crystal	space group	system	theory	remark	result
Sc2GeTe4	C2/m	F on Te's site, site 4i at 0.12 0 0.46, in the growth that favours it most	r2SCAN+rVV10 with HSE06 band edges	-	defect formation energy at the valence band maximum (q = +1) 0.98 eV; defect formation energy at the valence band maximum (q = 0) 1.78 eV
Zn2SnSe4	I-4	Mn on Sn's site, in the growth that favours it most	r2SCAN+rVV10 with HSE06 band edges	-	defect formation energy at the valence band maximum (q = +2) 1.61 eV; defect formation energy at the valence band maximum (q = 0) 1.35 eV; defect formation energy at the valence band maximum (q = -1) 2.13 eV; defect formation energy at the valence band maximum (q = -2) 3.37 eV
Ge1 O8 Ti3	C222, no. 21	germanium interstitial (Ge<sub>i</sub>), defect formation energy minimized over growth conditions	r2SCAN with HSE06 band edges	further charges may be stable	defect formation energy at the valence band maximum (q = +4) -10.47 eV; defect formation energy at the valence band maximum (q = +3) -7.04 eV; defect formation energy at the valence band maximum (q = +2) -3.60 eV
CuAu-I In<sub>0.5</sub>Al<sub>0.5</sub>As	-	vacancy on the arsenic sublattice (VAs), defect formation energy minimized over growth conditions	r2SCAN+rVV10 with HSE06 band edges	further charges may be stable	defect formation energy at the valence band maximum (q = +3) 2.10 eV; defect formation energy at the valence band maximum (q = +2) 2.05 eV; defect formation energy at the valence band maximum (q = +1) 1.61 eV; defect formation energy at the valence band maximum (q = 0) 2.68 eV; defect formation energy at the valence band maximum (q = -1) 3.74 eV; defect formation energy at the valence band maximum (q = -2) 5.46 eV